Crystal & Space group & Case & Functional & Remark & Surface energy γ [J m⁻²] \\
\hline
tetragonal LaRu$_2$P$_2$ & #139 & (101) face, film thickness 7.5 Å & PBE+rVV10L & doubtful: it includes the strain energy of another functional's geometry & 1.77 \\